First-principles data

| compound | symmetry | case | method | result |
|---|---|---|---|---|
| Sn2PbSi5 | Cmm2 | - | PBEsol | density of states within about 0.2 eV of the Fermi level 0.093 states/eV per atom |
| Sc3CoGa3Ge2 | P-62m | - | PBEsol | density of states within about 0.2 eV of the Fermi level 0.304 states/eV per atom; shear modulus (Hill average) 76.76 GPa; Young's modulus (Hill average) 186.2 GPa; elastic constant C11 191.9 GPa; elastic constant C12 60.23 GPa; elastic constant C13 67.00 GPa |
| CaGe2P2 | R-3m | +1.6% (0001) biaxial strain | r²SCAN-L | density of states within about 0.2 eV of the Fermi level 0.054 states/eV per atom |
| TaW2Al | Fm-3m | - | LDA | density of states within about 0.2 eV of the Fermi level 0.928 states/eV per atom; mean Fermi velocity 4.331 10⁵ m/s |
| CuSn2Te3 | Immm | +3.6% [100] uniaxial strain | r2SCAN | density of states within about 0.2 eV of the Fermi level 0.397 states/eV per atom; energy relative to the unstrained cell 5.938 meV/atom; uniaxial stress, positive in tension 1.951 GPa |
| TiRu3 | I4/mmm | constrained to the TiAl3 lattice | TM | density of states within about 0.2 eV of the Fermi level 1.336 states/eV per atom; mean Fermi velocity 2.934 10⁵ m/s |
| ZrAu3 | Pmmn | - | AM05 | density of states within about 0.2 eV of the Fermi level 0.503 states/eV per atom |
| PtNi2Ge4 | R-3m | under biaxial strain of +2.4% in the (0001) plane, other dimensions fixed | PBEsol | density of states within about 0.2 eV of the Fermi level 0.361 states/eV per atom; energy relative to the unstrained cell 15.96 meV/atom; mean in-plane stress, positive in tension 6.784 GPa |